Calculated properties

According to r2SCAN with a full core hole, a hydroxyl's O at interstitial H (charge +1) in amorphous multicomponent oxide with In, Ga and Zn cations in a mole ratio of 2:3:1 (remark: such values missed their lab check; a learned potential made the glass; some sites aren't minima in HSE06; some sites include a lasting rearrangement of the glass) has a shift of the O K-edge absorption centroid relative to the same atom without the defect, mean over the 6 sites bonded to 3 In of 0.92 eV, an O K-edge XAS center-of-mass shift vs. the same atom with no defect (avg. of the 9 sites with 1 O–In and 1 O–Ga bonds) of 0.90 eV, an O K-edge XAS center-of-mass shift vs. the same atom with no defect (avg. of the 3 sites with 1 O–In and 2 O–Ga bonds) of 1.19 eV and a ΔE_centroid(O K-edge), defect minus pristine at the same atom, mean of 4 sites bonded to 1 In, 1 Ga and 1 Zn of 0.82 eV.